- La2Ir2Si (space group C2/c): r²SCAN resistivity times mean free path along worst axis 31.2 ×10⁻¹⁶ Ω m²